DFT results

Calculations on the CF + Cl⁺ dissociation channel of isolated CFCl⁺ with ωB97M-V//ωB97X-D3(BJ) (remark: not checked against measurements) yield a dissociation energy at 0 K of 6.33 eV.
With r²SCAN+rVV10, we obtain for a metal-ferroelectric-metal stack of (001)-oriented P4mm PbTiO3 and Pt(001) electrodes at zero bias (17 cation planes thick, ending in TiO2, fcc Pt strained to fit the film, abrupt single-domain model) (remark: this method missed its lab check; includes any change in the interface's bonding) a change in the electron barrier on polarization switching (pointing away from the electrode minus toward it) of 0.49 eV, a change in the electron barrier on polarization switching (pointing away from the electrode minus toward it, scaled to a thick film) of 0.53 eV and an effective screening length of 0.025 Å.
Calculations on Ba2Nb5O9 [P4/mmm] (structure optimized with r2SCAN) with LAK yield a ballistic conductance per area (across the (001) plane) of 0.0643 ×10¹⁵ S/m², a ballistic conductance per area (across the (100) plane) of 0.308 ×10¹⁵ S/m², a ballistic conductance per area (across the (110) plane) of 0.284 ×10¹⁵ S/m², a ballistic conductance per area (across the (101) plane) of 0.292 ×10¹⁵ S/m² and a ballistic conductance per area (across the (111) plane) of 0.278 ×10¹⁵ S/m².
Calculations on the etch step (*Si)2(*SiH)SiH + H2O(g) + H2O(g) → (*Si)(*SiH)SiH(OH) + *SiH + H2O(g) (H2O breaking the Si-Si back bond, with a second H2O as the proton's relay) on mono-H-terminated Si(100)-(2×1) (one H bonded to each dimer atom) (cell area 1.18 nm²) with r²SCAN+rVV10 (remark: this method missed its lab check on barriers) yield an activation barrier (from the adsorbed state) of 1.62 eV, a transition-state energy (relative to the separated reactants) of 0.96 eV, a reverse barrier (from the adsorbed products) of 1.43 eV and an overall barrier (largest rise from any state to a later one, desorption included) of 1.62 eV.